Simulation summary

We ran DFT (PBEsol) on the (100) face of BaFe$_{2}$PAs (I4mm, #107) (slab thickness = 7.7 Å) (remark: doubtful) and found that its mean distance to the closest neighbouring atom is 2.397 angstrom, its geometric slab thickness excluding atomic radii is 6.033 angstrom and its closest atom–atom distance is 2.113 angstrom. When the (110) face of ZrTiS$_{2}$ (P4mm, #99) (slab thickness = 7.4 Å) is calculated with DFT-LDA, the electronic density of states near the Fermi level (within about 0.2 eV) is 0.760 states/eV per atom. We ran PBEsol+U on the (010) surface of CrF2 (P21/c) (6.9 Å film) and found that its maximum local spin moment is 3.746 μB. When a neutral nitrogen vacancy defect (Vac$_\text{N}$) (next to 1 Al) in In$_{2}$YAlN$_{4}$ (P3m1, #156) (32-atom supercell, +1.5% in-plane biaxial strain, (0001)-oriented in the ordered crystal's frame) is calculated with DFT (PBE), the greatest distance moved by any host atom is 0.102 angstrom. We ran DFT (r2SCAN) on the (100) face of La$_{2}$Ni$_{2}$In (P4/mbm, #127) (slab thickness = 7.5 Å) and found that its electron work function is 2.57 eV. When Al$_{3}$Ga$_{3}$As$_{2}$P$_{4}$ (Cm, #8) is calculated with DFT (PBEsol), the average volume per atom is 21.1 Å³/atom. We ran DFT (PBEsol) on LiAg$_{3}$ (I4/mmm, #139) and found that its heat of formation is -0.14 eV atom⁻¹. When a neutral aluminum-on-niobium antisite (Al$_\text{Nb}$) (14-fold site) in AlNb$_{2}$ (P6$_{3}$/mmc, #194) (calculated in a cell of 36 atoms) is calculated with DFT (PBEsol), the mean outward displacement of first-shell atoms from the defect site is 0.004 angstrom and the greatest distance moved by any host atom is 0.110 angstrom. When MoSeTe (Pnma, #62) is calculated with rVV10, the heat of formation is -0.37 eV atom⁻¹. When Hf$_{3}$ZrSi$_{4}$S$_{4}$ (I4mm, #107) is calculated with PET-MAD-S 1.6+D3(BJ) (machine-learned potential), the heat of formation is -1.39 eV atom⁻¹. When the (100) surface of Mg3Zn2O5 (C2/m) (17.1 Å film) is calculated with DFT-LDA, the VBM depth below vacuum is 4.31 eV. We ran DFT (PBEsol) on a phosphorus substitutional on silicon (P$_\text{Si}$) (next to 4 C) in GeSi$_{2}$C$_{2}$Sn (P3m1, #156) (sublattice concentration 1/8) (remark: doubtful) and found that its electronic density of states near the Fermi level (within about 0.4 eV) is 0.159 states/eV per atom. When the (100) face of FeCoN (Pmn2$_{1}$, #31) (slab thickness = 7.0 Å) is calculated with DFT (PBE), the γ$_{surf}$ is 1.59 J/m². When an ultrathin sheet of Ti$_{2}$S$_{3}$Se (Cm, #8) (3 ML) is calculated with PBE+D3(BJ), the cleavage energy E$_{cl}$ is 0.54 J/m². We ran DFT (PBE) on the (001) face of NaBiO$_{2}$ (P2$_{1}$/m, #11) (slab thickness = 6.5 Å) (remark: doubtful: the cells may differ in a second way, such as a distortion that only some of them made, so their differences needn't come from the stated change) and found that its mean distance to the closest neighbouring atom is 2.221 angstrom, its geometric slab thickness excluding atomic radii is 2.631 angstrom and its closest atom–atom distance is 2.122 angstrom. When a neutral P-on-Cr antisite in WCr2P3 (P-6m2) (24-atom cell, from the pure elements) is calculated with DFT (PBE), the energy of formation is 3.37 eV.